First-principles data

formula	case	method	remark	result
a-In–Ga–Zn–O with cation ratio In:Ga:Zn = 2:3:1	In atom (bonded to 5 O; 3.17 Å from the defect) at interstitial H (charge +1; as a hydroxyl; nearest metals Ga at 2.5 Å, In at 2.7 Å, In at 2.9 Å, Zn at 3.1 Å and Ga at 3.1 Å)	DFT (r2SCAN)	not checked against measurements; a learned potential made the glass; without the cell's charged background, about 0.2 eV higher per unit of positive charge; with the core hole its sign may differ	initial-state In 1s core-level shift (CLS) from the mean In binding energy in the defect-free film -0.12 eV; initial-state ΔBE(In 1s) vs. the same atom without the defect 0.08 eV
rs-ZnO doped with 4.17 cat.% Na and compensated by V_O on 2.08% of the O sites	cell and ions relaxed to zero stress, single Zn₄₆Na₂O₄₇ SQS cell	HSE06 on r2SCAN+rVV10 geometries	not checked against measurements	valence-band maximum relative to that of the wurtzite phase, aligned at the anions 0.06 eV; CBM relative to wurtzite CBM (aligned at the anions) 0.02 eV
OH-functionalized amorphous SiO₂ (4.1 groups/nm²)	reaction O-H* + O-Nb(OEt)4* → (O)2Nb(OEt)3* + EtOH (later ligand exchange; following O-H* + Nb(OEt)5 → O-Nb(OEt)4* + EtOH; the grafted Nb is bonded to one O and one OH of the surface), A_cell = 1.45 nm²	rev-vdW-DF2//r2SCAN+rVV10	r2SCAN+rVV10 missed its lab check on barriers; one patch of a glass that a learned potential made	activation energy Ea 0.31 eV; reverse barrier from the adsorbed products 0.86 eV; effective barrier with desorption included (largest climb from any state to a later one along the reaction path) 1.32 eV
reaction IrCp(CO)2* → Ir(CO)2* + (Cp)* on Ir(211) precovered with 7.7 CO per nm²	slab cell with a surface area of 1.82 nm²	harmonic transition-state theory on optB88-vdW//rev-vdW-DF2	the same calculation in rev-vdW-DF2 missed its lab check on clean surfaces' barriers; the saddle has no imaginary mode on a rigid slab; may be too fast, as any rise to the separated fragments isn't counted	log₁₀ of the reaction probability per gas-surface collision at 300 °C, without blocking by the layer 0.0